Computed values

Formula  Case  Method  Remark  Maxwellian electron-impact ionization rate coefficient at Te = 2 eV [m³/s]  Maxwellian electron-impact ionization rate coefficient at Te = 3 eV [m³/s]  Maxwellian electron-impact ionization rate coefficient at Te = 5 eV [m³/s]  Maxwellian electron-impact ionization rate coefficient at Te = 10 eV [m³/s]
gaseous ScH2(NH2)  name: amidodihydridoscandium  binary-encounter-Bethe (BEB) theory on Hartree-Fock orbitals with an ωB97M-V threshold  not checked against measurements; Hartree-Fock's electronic state may differ from DFT's  3.4e-16  2.5e-15  1.4e-14  6.3e-14